Calculated properties

Task: estimate the r²SCAN+D3(BJ)-ATM result for YScTaNbO8 (space group P2).
Answer: YScTa<sub>2</sub>O<sub>8</sub>–YScNb<sub>2</sub>O<sub>8</sub> mixing energy (P2 endmembers as reference) 1.253 meV per atom